Calculated properties

β-Si3N4(0001) functionalized with 6.0 NH2 and 6.0 NH per square nanometer, reaction N-H* + Si(OMe)4 → N-Si(OMe)3* + MeOH (first ligand exchange), A_cell = 1.50 nm²; rev-vdW-DF2//r2SCAN+rVV10 (remark: not checked against measurements); binding energy of the reactant to the surface (negative if bound) -0.62 eV; net energy change from isolated reactants to isolated products -0.04 eV; ΔE_rxn (separated reactants → separated products, best site found) -0.10 eV; reaction energy ΔEr before product desorption, referenced to the separated reactants -0.23 eV; desorption energy of the gas-phase product 0.19 eV
a-HfO2 surface, F surface density 6.7 nm⁻², ligand transfer F* + AlCl3 → Cl* + AlFCl2, which hands Cl to a top Hf atom (originally bonded to 5 F and 1 O), 1.19 nm² slab cell; rev-vdW-DF2//r2SCAN+rVV10 (remark: not checked against measurements; one patch of a glass that a learned potential made; the surface is metastable, as it has a lower form); adsorption energy E_ads prior to reaction, with negative values for exothermic adsorption -1.77 eV; energy of reaction between the separated reactants and the separated products 0.01 eV; ΔE from separated reactants to adsorbed products, prior to desorption -1.69 eV; product desorption energy 1.70 eV
LiF(100), ligand transfer F* + TaCl5 → Cl* + TaFCl4, which hands Cl to a top Li atom (originally bonded to 5 F), 1.18 nm² cell; rev-vdW-DF2//r2SCAN+rVV10 (remark: not checked against measurements); adsorption energy E_ads prior to reaction, with negative values for exothermic adsorption -1.09 eV; energy of reaction between the separated reactants and the separated products 0.09 eV; ΔE from separated reactants to adsorbed products, prior to desorption -0.76 eV; product desorption energy 0.85 eV
α-cristobalite SiO2(101) surface with 4.9 single silanol groups/nm², reaction Ga-O-H* + AlMe3 → Ga-O-AlMe2* + CH4 (next cycle's ligand exchange; following O-H* + GaMe3 → O-GaMe2* + CH4 and then O-GaMe2* + H2O → O-GaMe(OH)* + CH4 and then O-GaMe(OH)* + H2O → O-Ga(OH)2* + CH4; the grafted Ga is bonded to one O and one OH of the surface), A_cell = 1.63 nm²; rev-vdW-DF2//r2SCAN+rVV10 (remark: not checked against measurements; the starting surface has a lower form); binding energy of the reactant to the surface (negative if bound) -1.29 eV; net energy change from isolated reactants to isolated products -1.94 eV; ΔE_rxn (separated reactants → separated products, best site found) -2.12 eV; reaction energy ΔEr before product desorption, referenced to the separated reactants -2.02 eV; desorption energy of the gas-phase product 0.08 eV
α-Al2O3(0001) bearing 15.3 bridging OH per nm² (hydroxylated), reaction O-Al(iBu)2* + H2O → O-Al(iBu)(OH)* + isobutane (co-reactant's ligand exchange; following O-H* + Al(iBu)3 → O-Al(iBu)2* + isobutane; the grafted Al is bonded to one O and one OH of the surface), A_cell = 1.37 nm²; RPBE//r2SCAN+rVV10 (remark: not checked against measurements); binding energy of the reactant to the surface (negative if bound) -0.24 eV; net energy change from isolated reactants to isolated products -2.13 eV; reaction energy ΔEr before product desorption, referenced to the separated reactants -1.92 eV; desorption energy of the gas-phase product -0.21 eV
bromine-terminated germanium (111) with one Ge-Br bond per top-layer atom, etch step (*Ge)3GeBr + H(g) → (*Ge)2GeHBr + *Ge• (H• breaking the Ge-Ge back bond), A_cell = 1.25 nm²; HSE06-D3(BJ)//r2SCAN+rVV10 (remark: not checked against measurements); adsorption energy ΔE_ads of the unreacted species (more negative = more strongly bound) -0.03 eV
Si(110), with one H on each top Si atom, etch step (*Si)(*SiH)2Si• + CF4(g) → (*Si)(*SiH)2SiF + CF3(g) (the dangling bond taking F from CF4), 1.25 nm² cell; HSE06-D3(BJ)//r2SCAN+rVV10 (remark: not checked against measurements); adsorption energy ΔE_ads of the unreacted species (more negative = more strongly bound) -0.12 eV; net energy change from isolated reactants to isolated products -0.14 eV; reaction energy before product desorption (relative to isolated reactants) -0.27 eV; desorption energy of the gas-phase product 0.13 eV
(10-14) CoCl2, ligand transfer Cl* + Al(CH3)3 → CH3* + AlCl(CH3)2, which hands CH3 to a top Co atom (originally bonded to 5 Cl), 1.49 nm² slab cell; rev-vdW-DF2//r2SCAN+rVV10 (remark: not checked against measurements); adsorption energy E_ads prior to reaction, with negative values for exothermic adsorption -0.85 eV; energy of reaction between the separated reactants and the separated products 0.38 eV
(2×1)-reconstructed Si0.5Ge0.5(100) surface with each dimer atom terminated by one fluorine atom, etch step F2(g) → F (on a further Ge) + F (on the site's neighbour Ge and a further Si), with the surface's Ge-Si parted (the first reaction of F2 near the Ge-Ge back bond of (*Ge)(*Si)(*SiF)GeF), near the site: one Ge that starts bonded to Si at 2.37, Ge at 2.43, Ge at 2.45 and Ge at 2.45 Å, 1.22 nm² cell; r2SCAN+rVV10 (remark: not checked against measurements; one random arrangement of the alloy); adsorption energy ΔE_ads of the unreacted species (more negative = more strongly bound) -0.26 eV; ΔE_rxn from isolated reactants to product -5.24 eV
bare InP(111)A-(2×2), reaction SiH4(g) → SiH3* + H* (dissociative adsorption; SiH3 goes to the P atom and H to the In atom) at two bonded surface atoms (bare In and bare P), in-plane supercell area 1.80 nm²; ωB97M-V//r2SCAN+rVV10 (remark: not checked against measurements); E_ads of the unreacted molecule (negative = bound) -0.28 eV; energy of reaction, from isolated reactants to product -0.11 eV; product energy referenced to the separated reactants, at the energetically preferred site found -0.44 eV
clean GaAs(110) under −3.0% biaxial strain, reaction Ga(CH3)3(g) → Ga(CH3)2* + CH3* (dissociative adsorption; Ga(CH3)2 goes to the As atom and CH3 to the Ga atom) at two bonded surface atoms (bare Ga and bare As), in-plane supercell area 1.27 nm²; RPBE//r2SCAN+rVV10 (remark: not checked against measurements); E_ads of the unreacted molecule (negative = bound) 0.32 eV; energy of reaction, from isolated reactants to product 0.03 eV
hydroxylated MgO(111), with 13.1 bridging OH per nm², reaction O-H* + ZnEt2 → O-ZnEt* + C2H6 (first ligand exchange), 0.91 nm² cell; rev-vdW-DF2//r2SCAN+rVV10 (remark: not checked against measurements); binding energy of the reactant to the surface (negative if bound) -0.51 eV; net energy change from isolated reactants to isolated products -1.19 eV; reaction energy ΔEr before product desorption, referenced to the separated reactants -1.43 eV; desorption energy of the gas-phase product 0.24 eV
bare amorphous InGaZnO4, reaction SiH(NMe2)3 → SiH(NMe2)2* + NMe2* (dissociative adsorption), 1.16 nm² cell; HSE06-D3(BJ)//r2SCAN+rVV10 (remark: not checked against measurements; includes a rearrangement of the surface; one patch of a glass that a learned potential made); binding energy of the reactant to the surface (negative if bound) -2.81 eV
fluorinated In2O3(111) surface of the bixbyite phase at a F coverage of 3.4 nm⁻², ligand transfer F* + Al(CH3)3 → CH3* + AlF(CH3)2, which hands CH3 to a top In atom (originally bonded to 3 O and 3 F; already with 1 CH3 in place of as many F), 1.78 nm² slab cell; r2SCAN+rVV10 (remark: not checked against measurements; the reagent may bind far more strongly at the surface's O); adsorption energy E_ads prior to reaction, with negative values for exothermic adsorption -1.72 eV
amorphous Ta2O5 with a surface OH concentration of 4.7 × 10¹⁴ cm⁻², etch step *Ta + *OH + HF(g) → *Ta-F + H2O(g) (HF turning OH into H2O), site Ta initially bonded to O at 1.90, 1.90, 1.90, 2.04, 2.09 and 2.10 Å, 1.27 nm² cell; RPBE//r2SCAN+rVV10 (remark: not checked against measurements; one patch of a glass that a learned potential made; other bonds change too; the surface is metastable, as it has a lower form); adsorption energy ΔE_ads of the unreacted species (more negative = more strongly bound) -0.70 eV
hydroxylated β-Ga2O3 substrate, (010) face, OH site density 5.8 nm^-2 (terminal) and 5.8 nm^-2 (bridging), reaction O-H* + Ga(NEt2)3 → O-Ga(NEt2)2* + HNEt2 (first ligand exchange), in-plane supercell area 1.37 nm²; rev-vdW-DF2//r2SCAN+rVV10 (remark: not checked against measurements); E_ads of the unreacted molecule (negative = bound) -1.50 eV; reaction energy ΔE, separated reactants → separated products, at the most favorable site found -1.58 eV; energy of the adsorbed products relative to the separated reactants, before desorption -1.45 eV